Computed values

We ran r²SCAN on YMgAl (P-62m) and found that its one-dimensional rms displacement of Y atoms at 0 K is 0.042 angstrom, its one-dimensional rms displacement of Mg atoms at 0 K is 0.059 angstrom and its one-dimensional rms displacement of Al atoms at 0 K is 0.055 angstrom.
When magnesium fluoroborate (C2/m) is calculated with r2SCAN+rVV10, the one-dimensional rms displacement of Mg atoms at 0 K is 0.053 angstrom, the one-dimensional rms displacement of B atoms at 0 K is 0.056 angstrom and the one-dimensional rms displacement of F atoms at 0 K is 0.069 angstrom.
We ran r²SCAN on Cu₂GeO₃ (Cc) and found that its one-dimensional rms displacement of Cu atoms at 0 K is 0.055 angstrom, its one-dimensional rms displacement of Ge atoms at 0 K is 0.040 angstrom and its one-dimensional rms displacement of O atoms at 0 K is 0.061 angstrom.
We ran r²SCAN on MnCu₂SiS₄ (I4̄2m) and found that its one-dimensional rms displacement of Cu atoms at 0 K is 0.053 angstrom, its one-dimensional rms displacement of Mn atoms at 0 K is 0.052 angstrom, its one-dimensional rms displacement of Si atoms at 0 K is 0.048 angstrom and its one-dimensional rms displacement of S atoms at 0 K is 0.050 angstrom.
When VCaP₂O₇ (P1̄) is calculated with r2SCAN+U, the one-dimensional rms displacement of Ca atoms at 0 K is 0.052 angstrom, the one-dimensional rms displacement of V atoms at 0 K is 0.041 angstrom, the one-dimensional rms displacement of P atoms at 0 K is 0.040 angstrom and the one-dimensional rms displacement of O atoms at 0 K is 0.057 angstrom.
We ran r²SCAN on KCdAu₃C₆N₆ (P312) and found that its one-dimensional rms displacement of K atoms at 0 K is 0.069 angstrom, its one-dimensional rms displacement of Cd atoms at 0 K is 0.045 angstrom, its one-dimensional rms displacement of Au atoms at 0 K is 0.046 angstrom, its one-dimensional rms displacement of C atoms at 0 K is 0.072 angstrom and its one-dimensional rms displacement of N atoms at 0 K is 0.080 angstrom.
We ran r²SCAN on ZrLa₂O₅ (Pnma) and found that its one-dimensional rms displacement of La atoms at 0 K is 0.036 angstrom, its one-dimensional rms displacement of Zr atoms at 0 K is 0.033 angstrom and its one-dimensional rms displacement of O atoms at 0 K is 0.060 angstrom.
When RhO(OH) (Pmn21) is calculated with r²SCAN, the one-dimensional rms displacement of Rh atoms at 0 K is 0.028 angstrom, the one-dimensional rms displacement of O atoms at 0 K is 0.048 angstrom and the one-dimensional rms displacement of H atoms at 0 K is 0.112 angstrom.
We ran r²SCAN on InZnAgF₆ (P3̄1c) and found that its one-dimensional rms displacement of Ag atoms at 0 K is 0.048 angstrom, its one-dimensional rms displacement of Zn atoms at 0 K is 0.048 angstrom, its one-dimensional rms displacement of In atoms at 0 K is 0.041 angstrom and its one-dimensional rms displacement of F atoms at 0 K is 0.069 angstrom.
When Gd2SCl4 (C2/c) is calculated with r²SCAN, the one-dimensional rms displacement of Gd atoms at 0 K is 0.037 angstrom, the one-dimensional rms displacement of S atoms at 0 K is 0.050 angstrom and the one-dimensional rms displacement of Cl atoms at 0 K is 0.059 angstrom.
We ran r²SCAN on monoclinic nickel diphosphide and found that its one-dimensional rms displacement of Ni atoms at 0 K is 0.040 angstrom and its one-dimensional rms displacement of P atoms at 0 K is 0.044 angstrom.
We ran r²SCAN on Zr₂O₉As₂ (Cmce) and found that its one-dimensional rms displacement of Zr atoms at 0 K is 0.033 angstrom, its one-dimensional rms displacement of As atoms at 0 K is 0.033 angstrom and its one-dimensional rms displacement of O atoms at 0 K is 0.063 angstrom.